1. Hf4 Mn1 (No. 87), neutral interstitial carbon ($\mathrm{C_{i}}$), 25-site supercell: HSE06 electronic DOS in a window of about ±0.4 eV centered on the Fermi energy 0.598 states/eV per atom
2. A15 Nb$_3$Ga: LDA electronic DOS in a window of about ±0.4 eV centered on the Fermi energy 1.303 states/eV per atom
3. Fe3Ni (P2/m): PBEsol+SOC electronic DOS in a window of about ±0.4 eV centered on the Fermi energy 0.995 states/eV per atom, highest spin moment of any atom 2.544 μB, maximum absolute local orbital moment 0.052 μB
4. Fe2 Pd5 Pt5 (No. 12), neutral iron-on-platinum antisite ($\mathrm{Fe_{Pt}}$) (next to 2 Fe, 7 Pd and 3 Pt), 36-site supercell: r2SCAN electronic DOS in a window of about ±0.4 eV centered on the Fermi energy 0.748 states/eV per atom, degree of spin polarisation around E$_F$ -23.93 %, total spin magnetic moment of the cell 33.58 μB, highest spin moment of any atom 3.574 μB
5. Mo4 N8 Ru1 Ti3 (No. 8), neutral molybdenum vacancy ($\mathrm{V_{Mo}}$) (site 3 of 4), 32-site supercell: AM05 electronic DOS in a window of about ±0.4 eV centered on the Fermi energy 0.374 states/eV per atom
6. Cu2 Ru1 Ta1 (No. 139), cobalt dopant on a ruthenium site ($\mathrm{Co_{Ru}}$), site fraction 1/9: HSE06 electronic DOS in a window of about ±0.4 eV centered on the Fermi energy 0.284 states/eV per atom
7. Ba3 Fe2 O9 Sn1 (No. 123), neutral barium vacancy ($\mathrm{V_{Ba}}$) (site 2 of 2), 30-site supercell: PBEsol electronic DOS in a window of about ±0.4 eV centered on the Fermi energy 0.314 states/eV per atom, degree of spin polarisation around E$_F$ -16.40 %, total spin magnetic moment of the cell 14.41 μB, highest spin moment of any atom 2.664 μB
8. C7 Hf3 Ta4 (No. 2): r2SCAN electronic DOS in a window of about ±0.4 eV centered on the Fermi energy 0.257 states/eV per atom
9. Ni1 O1 Te1 (No. 129): r2SCAN electronic DOS in a window of about ±0.4 eV centered on the Fermi energy 0.718 states/eV per atom
10. VTe2 (P-3m1), Ti substituting for V, 1 in 9: r²SCAN+rVV10 electronic DOS in a window of about ±0.4 eV centered on the Fermi energy 0.605 states/eV per atom, degree of spin polarisation around E$_F$ 62.82 %, total spin magnetic moment of the cell 11.1 μB, highest spin moment of any atom 1.704 μB
11. Ca1 Ru4 Sn6 (No. 121): r²SCAN+SOC electronic DOS in a window of about ±0.4 eV centered on the Fermi energy 0.635 states/eV per atom
12. Ni4 Ru1 Ta1 (No. 216), cobalt dopant on a ruthenium site ($\mathrm{Co_{Ru}}$), site fraction 1/4: PBEsol electronic DOS in a window of about ±0.4 eV centered on the Fermi energy 1.203 states/eV per atom, degree of spin polarisation around E$_F$ -17.47 %, total spin magnetic moment of the cell 5.043 μB, highest spin moment of any atom 1.402 μB
13. Cu1 Ir1 Rh1 Si1 (No. 216): AM05 electronic DOS in a window of about ±0.4 eV centered on the Fermi energy 0.440 states/eV per atom
14. In1 Mg1 Pd1 Ti1 (No. 99), neutral titanium-on-indium antisite ($\mathrm{Ti_{In}}$), 32-site supercell: PBEsol electronic DOS in a window of about ±0.4 eV centered on the Fermi energy 0.822 states/eV per atom
15. O9 Re1 W2 (No. 65), tantalum dopant on a tungsten site ($\mathrm{Ta_{W}}$), site fraction 1/4: r2SCAN electronic DOS in a window of about ±0.4 eV centered on the Fermi energy 0.078 states/eV per atom
16. double perovskite Ba$_2$DySbO$_6$: HSE06 electronic DOS in a window of about ±0.4 eV centered on the Fermi energy 0.394 states/eV per atom, degree of spin polarisation around E$_F$ -100 %, highest spin moment of any atom 4.939 μB
17. Co3 Ir1 Ni4 (No. 12), neutral cobalt-on-iridium antisite ($\mathrm{Co_{Ir}}$), 32-site supercell: LDA (VWN) electronic DOS in a window of about ±0.4 eV centered on the Fermi energy 1.299 states/eV per atom, degree of spin polarisation around E$_F$ -49.63 %, total spin magnetic moment of the cell 32.13 μB, highest spin moment of any atom 1.694 μB
18. YCu2Zn3 (P6/mmm), Cd substituting for Cu, 1 in 12: HSE06 electronic DOS in a window of about ±0.4 eV centered on the Fermi energy 0.377 states/eV per atom
19. Au3 Zn1 (No. 187): r²SCAN+D4+SOC (remark: doubtful) electronic DOS in a window of about ±0.4 eV centered on the Fermi energy 0.375 states/eV per atom
20. S4 Sc3 (No. 2), chlorine dopant on a sulfur site ($\mathrm{Cl_{S}}$) (4-fold site), site fraction 1/16: HSE06 electronic DOS in a window of about ±0.4 eV centered on the Fermi energy 0.274 states/eV per atom
21. Rh1 Sn1 Zr6 (No. 200), gold dopant on a rhodium site ($\mathrm{Au_{Rh}}$), site fraction 1/4: PBEsol electronic DOS in a window of about ±0.4 eV centered on the Fermi energy 1.032 states/eV per atom
22. ordered Sn$_{0.5}$Si$_{0.1}$Ge$_{0.4}$ (No. 8): AM05 electronic DOS in a window of about ±0.4 eV centered on the Fermi energy 0.092 states/eV per atom
23. Hf4 O1 (No. 221): optPBE-vdW electronic DOS in a window of about ±0.4 eV centered on the Fermi energy 0.759 states/eV per atom
24. CaCuAl (I4/mmm), neutral Al interstitial, 30-atom cell: r2SCAN electronic DOS in a window of about ±0.4 eV centered on the Fermi energy 0.334 states/eV per atom
25. Ca2 Cu3 Mg1 Sn4 (No. 21), lithium dopant on a calcium site ($\mathrm{Li_{Ca}}$), site fraction 1/6: HSE06 (remark: doubtful: this method may have relaxed the cell to another structure than the given one) electronic DOS in a window of about ±0.4 eV centered on the Fermi energy 0.289 states/eV per atom
26. Co3 Fe2 Ni4 (No. 12), manganese dopant on a nickel site ($\mathrm{Mn_{Ni}}$) (next to 5 Co, 2 Fe and 5 Ni), site fraction 1/16: HISS electronic DOS in a window of about ±0.4 eV centered on the Fermi energy 0.221 states/eV per atom, degree of spin polarisation around E$_F$ -20.57 %, total spin magnetic moment of the cell 64.56 μB, highest spin moment of any atom 3.941 μB
27. Ba8RhPtAg2 (P2/m), neutral Ag vacancy, 24-atom cell: HSE03 electronic DOS in a window of about ±0.4 eV centered on the Fermi energy 0.617 states/eV per atom
28. L10 NiFe (No. 123), indium dopant on a nickel site ($\mathrm{In_{Ni}}$), site fraction 1/16: r²SCAN+rVV10 electronic DOS in a window of about ±0.4 eV centered on the Fermi energy 0.605 states/eV per atom, degree of spin polarisation around E$_F$ -52.41 %, highest spin moment of any atom 2.943 μB
29. Ta3NbCo8 (P-4m2), Zr substituting for Ta (next to 12 Co and 4 Ta), 1 in 6: r²SCAN+rVV10 electronic DOS in a window of about ±0.4 eV centered on the Fermi energy 0.996 states/eV per atom, degree of spin polarisation around E$_F$ 1.30 %, total spin magnetic moment of the cell 23.84 μB, highest spin moment of any atom 1.497 μB
30. SnPtGe (F-43m), neutral Sn vacancy, 24-atom cell: PBEsol electronic DOS in a window of about ±0.4 eV centered on the Fermi energy 0.365 states/eV per atom
31. Ni1 Ti2 W1 (No. 123): PBEsol electronic DOS in a window of about ±0.4 eV centered on the Fermi energy 0.932 states/eV per atom
32. Pb1 Ta7 W8 (No. 38), intermediate pair configuration: r²SCAN+SOC electronic DOS in a window of about ±0.4 eV centered on the Fermi energy 0.663 states/eV per atom